DFT results

We ran r2SCAN on Nb7SbSi8O32 [I-42m] and found that its shear modulus is 86 GPa and its elastic modulus is 226 GPa.
We ran the study of a defect (r²SCAN, against HSE06's band edges) on interstitial Zn in LaY3O6 [Ia-3] and found that its formation energy of the defect with the Fermi level at mid-gap, under growth conditions that favour it is 1.07 eV and its ΔE_f of the interstitial (E_F at mid-gap, μ of the pure element) is 1.07 eV.
When monoclinic LaGaSe₂ [No. 6] is calculated with DD-r²SCANH with spin-orbit coupling, the calculated VBM–CBM gap is 1.09 eV.
When Hf3SnO8 [P-1] is calculated with HSE06, the enthalpy of formation is -3.11 eV per atom.
In experiments on CsICl2 (R-3m), the density is 3.86 g/cm³. When rhombohedral CsICl₂ (cesium dichloroiodide) [No. 166] is calculated with r²SCAN+rVV10, the density is 3.99 g/cc, the decomposition energy (negative if stable) is -51 meV per atom and the cohesive energy is 2.58 eV per atom.
When rhombohedral NaIrSe₂ [No. 166] is calculated with r²SCAN+rVV10, the enthalpy of formation is -0.70 eV per atom.
When orthorhombic Lu₂FeCo₂ [No. 71] is calculated with r2SCAN, the density is 10.32 g/cc, the decomposition energy (negative if stable) is 37 meV per atom, the cohesive energy is 4.72 eV per atom and the electronic DOS g(E_F) is 0.65 per eV per atom.
When CrB-type HfAl(041) is calculated with r2SCAN, the specific surface energy is 1.99 J/m².